First-principles data

Calculations on a neutral Te-on-Sc antisite in ScTe in P4/nmm (32-atom cell, Sc-rich) with r2SCAN meta-GGA yield a formation energy of 3.95 eV.
With DFT (PBEsol), we obtain for a neutral Ag vacancy (site 1 of 2) in PtNi2Ag3O6 in C2/m (36-atom cell, from the pure elements) a formation energy of 0.40 eV.
Calculations on a Ge_i× center in Zn3In2Ge3N8 in Cmm2, no. 35 (32-atom cell, chemical potentials of the pure elements) with r2SCAN meta-GGA yield a formation energy of 3.97 eV.
Calculations on a V_S× center (site 2 of 3) in BeZn5S3Se3 in Cm, no. 8 (36-atom cell, chemical potentials of the pure elements) with DFT (PBEsol) (remark: doubtful: it relaxed to a cell whose proportions differ from the given one's by over 8%) yield a formation energy of 3.62 eV.
With HSE06 hybrid DFT, we obtain for an In_La× center in LaInO in P4/nmm, no. 129 (24-atom cell, chemical potentials of the pure elements) (remark: doubtful: it includes the strain energy of another functional's geometry) a formation energy of 4.47 eV.
With DFT (PBEsol), we obtain for a V_O× center (6-fold site) in MgCuO2 in Cmme, no. 67 (32-atom cell, chemical potentials of the pure elements) a formation energy of 3.78 eV.
With r2SCAN+D4, we obtain for a neutral Ag vacancy in BaMgAg in P4/nmm (24-atom cell, from the pure elements) (remark: doubtful: it includes the strain energy of another functional's geometry) a formation energy of 0.82 eV.
Calculations on a Si_i× center in CaLaAgSi3 in Fmmm, no. 69 (24-atom cell, chemical potentials of the pure elements) with DFT (PBEsol) yield a formation energy of 1.87 eV.